First-principles data

At the transition-state theory on rev-vdW-DF2//r²SCAN+rVV10 level, the reaction C6H9* + H2 → BuCCH + H* at a full inhibitor layer of 1-hexyne (bound by BuCCH → C6H9* + ½ H2; 5.4 per nm²) on clean (110) surface of tungsten (1.48 nm² slab cell, gas phase at 10 Pa) (remark: r2SCAN+rVV10 missed its lab check on layers' densities and losses; a barrierless path may exist; a higher saddle may lie on the way; a lower path may exist; the saddle may be that of another motion) shows a Arrhenius activation energy of the reaction from the adsorbed state (250 °C) of 0.43 eV, a log10 of the rate constant of the reaction from the adsorbed state in s⁻¹ (250 °C) of 7.5, a log10 of the reverse rate constant in s⁻¹ (250 °C) of -2.1 and a log10 of the reaction probability per collision (250 °C) of -21.2.

According to HSE06-D3(BJ)//r²SCAN+rVV10, the reaction C2H3O2* + N2H4 → AcOH + NHNH2* at a full inhibitor layer of acetic acid (bound by AcOH + OH* → C2H3O2* + H2O; 0.7 per nm²) on methylated amorphous SiO2 (a model of SiOCH), with 2.8 Si-CH3 and 1.4 OH per nm² (1.45 nm² cell) (remark: r2SCAN+rVV10 missed its lab check on layers' densities and losses; one patch of a glass that a learned potential made; the slab may have a lower form) has a reaction energy (from the separated reactants to the adsorbed products) of -0.07 eV, a reaction energy (from the separated reactants to the separated products) of 0.37 eV and a desorption energy of the gaseous product of 0.44 eV.

According to transition-state theory on optB88-vdW//r²SCAN+rVV10, tris(acetylacetonato)ruthenium adsorbed on a full inhibitor layer of acetic acid (bound by AcOH → C2H3O2* + ½ H2; 7.6 per nm²), less one molecule per cell, on bare Ru(0001) (1.57 nm² cell, gas at 10 Pa) (remark: not checked against measurements; with estimated vibrations) has a log10 of the equilibrium fractional coverage by the intact molecule, ignoring reactions (250 °C) of -3.3.

According to r²SCAN+rVV10, the reaction Mo(CO)6 → Mo(CO)5* + CO* at a full inhibitor layer of pyridine (bound by pyridine → C5H4N* + ½ H2; 4.5 per nm²) on bare TiN(100) (1.78 nm² cell) (remark: not checked against measurements; from a constrained structure, not a true saddle; its electronic state is in doubt; the inhibitors move aside, over an unknown barrier) has an activation barrier (from the adsorbed state) of 4.29 eV.